First-principles data

tetragonal Ce1 Dy1 Fe2 Si2 in P4mm was studied in PET-OMat-S (machine-learned potential), where its K0 equals 91 GPa.

Cd3ZnS4 in P3m1 (+2.4% biaxial strain in the (0001) plane) was studied in LDA, where its lattice constant a equals 4.065 Å, its c lattice constant equals 12.85 Å, its ρ equals 4.793 g cm⁻³, its average distance from each atom to its closest neighbor equals 2.432 Å, its shortest S nearest-neighbour distance equals 2.297 Å and its longest S bond length in the first coordination shell equals 2.500 Å.

monoclinic Al1 Ga1 In1 P3 in Cm was studied in PBEsol, where its lowest optical-branch frequency at the BZ center (negative for an imaginary mode) equals 79.42 cm^-1, its one-third of the trace of the high-frequency dielectric tensor equals 9.955 and its zero-frequency electronic refractive index (directional average) equals 3.155.

tetragonal Hf1 O6 Pb1 Sr2 in I4/m was studied in r2SCAN, where its me* equals 0.41 m0.

Within PBEsol, bcc iron in Im-3m (+3% biaxial strain parallel to (001)) is found to have an average DOS within approximately ±0.2 eV of the Fermi level of 1.011 states/eV per atom, a mean Fermi velocity ⟨vF⟩ of 3.731 10⁵ m/s, a degree of spin polarisation around EF of 41.79 % and a largest on-site spin moment of 2.260 μB. As measured, unstrained Fe (Im-3m) has an ordered moment of 2.18 μB (for Fe, net of 3d and 4s parts, neutron diffraction).

Within PBE, tetragonal ordered In0.5Al0.5P in P-4m2 (+1.6% biaxial strain parallel to (001)) is found to have an atomic volume of 23.7 Å3/atom.

K2Au2I3Br3 in Fmm2 was studied in PBE, where its directionally averaged hole effective mass (harmonic mean) equals 0.178 m0.

trigonal Mn1 Pt1 Te2 in P-3m1 was studied in PBEsol, where its calculated band gap equals 0.00 eV.

rhombohedral Se3 Si1 Zn1 in R3c was studied in PBE, where its formation enthalpy equals -0.24 eV/atom.

Within r2SCAN, orthorhombic Al1 B1 N2 in Pmc21 (uniaxially strained by +3% along [100]) is found to have an atomic volume of 8.2 Å3/atom.

tetragonal perovskite barium titanium oxide was studied in PBEsol, where its me* equals 0.60 m0. When it is measured, the electron mass is 6.5 m_e (n-type).

hexagonal ordered CrP0.5As0.5 in P-6m2 was studied in PBE, where its lattice constant a equals 3.520 Å, its c lattice constant equals 5.563 Å, its ρ equals 5.837 g cm⁻³ and its average distance from each atom to its closest neighbor equals 2.444 Å.